[r2SCAN meta-GGA] CuAu2In [P4/mmm]: formation enthalpy = -0.1 eV atom⁻¹
[DFT (PBEsol)] Y2C [P63/mmc]: formation enthalpy = -0.3 eV atom⁻¹
[BLYP] MgTiPtCu [F-43m] (remark: doubtful: it includes the strain energy of another functional's geometry): formation enthalpy = -0.6 eV atom⁻¹
[AM05] Zr3N4 [C2/m] (remark: doubtful: it includes the strain energy of another functional's geometry): formation enthalpy = -1.8 eV atom⁻¹
[HSE06 hybrid DFT] TlGeP [P3m1]: formation enthalpy = 0.1 eV atom⁻¹
[mBEEF] TmBi₂S₄Br [P4/mmm]: formation enthalpy = -0.8 eV atom⁻¹
[DFT-LDA] Mg₅TiAl₂ [C222]: formation enthalpy = 0.0 eV atom⁻¹
[PET-OMAD-S+D3(BJ) (machine-learned potential)] KLi₂P [R-3m]: formation enthalpy = -0.6 eV atom⁻¹
[PET-OMAD-S (machine-learned potential)] Cu2GeS2Se [Imm2]: formation enthalpy = -0.3 eV atom⁻¹
[DFT (PBEsol)] ordered Sn₀.₂₅Si₀.₇₅ [Pmn2₁]: formation enthalpy = 0.1 eV atom⁻¹
[r2SCAN+D3(BJ)] Al₃GaTeSe₂S [Pm]: formation enthalpy = -0.7 eV atom⁻¹
[MS0] Pt3Ni2Au [P4/mmm] (remark: doubtful): formation enthalpy = -0.1 eV atom⁻¹
[r2SCAN+D3(BJ)] BiSeCl [R3m]: formation enthalpy = -0.8 eV atom⁻¹
[BLYP] Ti₂Ru₃Al [P4/mmm] (remark: doubtful: it includes the strain energy of another functional's geometry): formation enthalpy = -0.8 eV atom⁻¹
[RPA@r2SCAN] LiYAuAl [F-43m]: formation enthalpy = -0.6 eV atom⁻¹
[r2SCAN meta-GGA] CaCu₂Zn₃ [P6/mmm]: formation enthalpy = -0.2 eV atom⁻¹
[r2SCAN meta-GGA] ordered Sc₀.₅In₀.₅N [Pmmn]: formation enthalpy = -1.1 eV atom⁻¹
[HSE06 hybrid DFT] TiTa₂NbC₄ [P4/mmm] (remark: doubtful: it includes the strain energy of another functional's geometry): formation enthalpy = -0.8 eV atom⁻¹
[r2SCAN+D3(BJ)] InAl₂GaTeSe₃ [Cm]: formation enthalpy = -0.7 eV atom⁻¹
[SOGGA] CuIn₂SbSe₂ [I-4m2]: formation enthalpy = -0.2 eV atom⁻¹
[r2SCAN+SOC] LaPt₂Ga [R-3m]: formation enthalpy = -1.0 eV atom⁻¹
[r2SCAN meta-GGA] ZrNbAl₂Ga₂ [Imm2]: formation enthalpy = -0.5 eV atom⁻¹
[DFT (PBEsol)] Ti₆Mn₃TlSn₂ [Cmmm]: formation enthalpy = -0.2 eV atom⁻¹
[r2SCAN+SOC] Si2GeSn [R-3m]: formation enthalpy = 0.1 eV atom⁻¹
[DFT-LDA] CaLaAuGa [F-43m]: formation enthalpy = -0.7 eV atom⁻¹
[PET-OMat-S+D3(BJ) (machine-learned potential)] As₃PS₆ [Pm] (remark: doubtful: it relaxed to a cell whose proportions differ from the given one's by over 8%): formation enthalpy = -0.2 eV atom⁻¹
[OFR2] Hf3SiC [Pm-3m]: formation enthalpy = -0.4 eV atom⁻¹
[r2SCAN+SOC] Al₆GaP₃As₄ [R3m]: formation enthalpy = -0.6 eV atom⁻¹
[r2SCAN+D3(BJ)] CrIrSe [Cmcm]: formation enthalpy = -0.3 eV atom⁻¹
[PET-OMat-S (machine-learned potential)] Mg2Co3In [Cmmm]: formation enthalpy = 0.2 eV atom⁻¹
[AM05] Sn₂Pb₂SSe₃ [R3m] (remark: doubtful: it includes the strain energy of another functional's geometry): formation enthalpy = -0.5 eV atom⁻¹
[r2SCAN+rVV10] Cr5Cu [Cmmm] (remark: doubtful: the reference from which the result counts may be unsound): formation enthalpy = 0.4 eV atom⁻¹